Computed values

FeTaTe2 (space group Cm) by r²SCAN+rVV10 -> layer exfoliation energy 21.9 meV/Å², per-atom exfoliation energy 78 meV/atom, exfoliation energy from a more stable stacking 22.1 meV/Å²